First-principles data

Within r2SCAN+U, the (011̄2) surface of rhombohedral BaCo₂(PO₄)₂ [R3̄] (O termination above Co, from the bulk band edges) is found to have a CBM depth below vacuum of 3.2 eV.